DFT results

| Crystal | System | Functional | Remark | Lower principal strain of the electrode to fit the film (positive if tensile) [%] | Higher principal strain of the electrode to fit the film (positive if tensile) [%] |
|---|---|---|---|---|---|
| T-phase (P4mm) KNbO<sub>3</sub> (001) layer between two grounded Fe (001) contacts | thickness 17 cation planes, terminated by NbO<sub>2</sub>, body-centered cubic iron strained to match the ferroelectric, abrupt junctions, single-domain state | r2SCAN+rVV10 | not checked against measurements | -1.8 | -1.8 |